optB88-vdW//rev-vdW-DF2 run on the reaction COH* → CO* + H* on Al/Sc-terminated Al3Sc(111) (remark: the same calculation in rev-vdW-DF2 missed its lab check) finished: activation barrier from the adsorbed reactant = 0.58 eV
rev-vdW-DF2//r2SCAN+rVV10 run on SiH3(NMe2) adsorbed on hydroxylated β-Ga2O3(010), with 5.8 terminal OH and 5.8 bridging OH per nm², coverage 0.73 per nm², intact (remark: not checked against measurements) finished: adsorption energy (negative if bound) = -0.66 eV
rev-vdW-DF2//r2SCAN+rVV10 run on (110)-oriented silicon terminated with one hydrogen per topmost surface atom, reaction Si2H6 → SiH2(SiH3)* + H* (opening one of the surface's Si-Si bonds), surface cell area 1.25 nm² (remark: not checked against measurements) finished: reaction energy (from the separated reactants to the adsorbed products) = 0.78 eV
PBE0-D3(BJ) run on gaseous [TaMe5]2 finished: shortest Ta-C distance (centre to ligand) = 2.135 Å, longest Ta-C distance (centre to ligand) = 2.163 Å, intrinsic atomic orbital charge on the central Ta = 1.58 e, Bader charge on the central Ta = 2.37 e, distance between the two central atoms = 5.642 Å
rev-vdW-DF2 run on copper cluster (n = 4) on a bare MgO(100) substrate, most stable structure located, not reacted with the substrate (remark: the same calculation in r2SCAN+rVV10 missed its lab check) finished: binding energy per atom against isolated adatoms (positive if bound) = 1.06 eV, energy to detach one atom as an isolated adatom = 1.73 eV, energy per atom relative to the bulk metal = 1.49 eV, binding energy per atom against free atoms (positive if bound) = 2.11 eV, energy to split into adsorbed clusters of 2 and 2 atoms = 1.05 eV
DFT-PBEsol run on nitrogen-deficient layered hexagonal Al0.67Sc0.33N (no buckling allowed) with Mg at a cation fraction of 6.25% compensated by vacancies at 2.08% of the nitrogen positions, zero stress, one Al29Sc16Mg3N47 special quasirandom structure (SQS) (remark: not checked against measurements) finished: energy relative to the wurtzite phase = 28.9 meV per formula unit
transition-state theory on HSE06-D3(BJ)//r2SCAN+rVV10 run on amorphous Si3N4 with 4.3×10¹⁴ cm⁻² NH2 and 4.3×10¹⁴ cm⁻² NH, reaction N-H* + Ru(EtCp)(NC4H4) → N-Ru(EtCp)* + pyrrole (Ru(EtCp)(NC4H4) = (ethylcyclopentadienyl)(pyrrolyl)ruthenium) at a full inhibitor layer of acetic acid (bound by AcOH + NH2* → C2H3O2* + NH3; 4.3 per nm²), less one molecule per cell,, cell footprint 1.16 nm², gas pressure set to 10 Pa (remark: not checked against measurements; its edge-sharing tetrahedra may be unusually reactive; one patch of a glass that a learned potential made; the slab has a lower form; with estimated vibrations) finished: log10 of the net rate per site in s⁻¹, ignoring competing reactions (150 °C) = -20.1, log10 of the net rate per site in s⁻¹, ignoring competing reactions (250 °C) = -15.6, log10 of the net rate per site in s⁻¹, ignoring competing reactions (350 °C) = -12.5
RPBE on rescaled r2SCAN geometries run on tantalum metal (Ta) in Im-3m, unsupported nanowire of diameter 1.52 nm with its axis along [100], made, periodic cell of 33 atoms, current parallel to the wire, at 300 K (remark: not checked against measurements; a slightly lower magnetic state may exist) finished: ballistic conductance (Fermi level shifted by -0.2 eV) = 25.7 G₀, ballistic conductance (Fermi level shifted by -0.1 eV) = 25.6 G₀, ballistic conductance (Fermi level shifted by +0.1 eV) = 26.1 G₀, ballistic conductance (Fermi level shifted by +0.2 eV) = 24.2 G₀
DFT-r2SCAN run on amorphous In-Zn mixed oxide with a molar In-to-Zn ratio of 1:2, In atom (bonded to 5 O at 2.06 to 2.30 Å), pristine structure from quench run 2 (remark: such values missed their lab check, which had only other elements; a learned potential made the glass) finished: quadrupole coupling C_Q of ¹¹⁵In = -164 MHz, field-gradient asymmetry η = 0.61
r2SCAN+rVV10 run on m-Hf0.5Zr0.5O2 (-111) slab in vacuum (P21/c, 6 cation layers), Hf and Zr in alternate planes, bare, doped with 2 Gd for Hf and 1 O vacancy per 44 Å² cell, dopants in the middle layers (remark: not checked against measurements) finished: mean effective coordination number of Gd = 6.5, mean bond length of Gd = 2.293 Å, mean Bader charge of Gd = 2.11 e, shortest distance from Gd to Gd = 3.59 Å, shortest distance from Gd to O vacancy = 1.90 Å, mean change in the bond vectors far from the dopants = 0.06 Å
B2GP-PLYP-D3(BJ)//ωB97X-D3(BJ) run on ionizing collision of an electron with a free SnF(NH2)3 molecule producing Sn(NH2)3 + F⁺ + 2e (remark: not checked against measurements) finished: thermochemical threshold energy at 0 K = 22.34 eV
LC-ωPBE-D3(BJ)/SMD//B3LYP-D4 run on GeHF2-GeH3 + HF reaction in water (Ge-Ge cleavage, Ge cluster model), 3 additional explicit H₂O, etchant at 1 mol L⁻¹, associative reaction path (remark: this method missed its lab check; the change with temperature is unreliable; the vibrations don't confirm a saddle; ωB97M-V's barriers for Ge and SiGe are far above those from measured etch rates) finished: log10 of the Eyring rate per bond in s⁻¹ (80 °C, 1 mol/L of etchant) = -14.5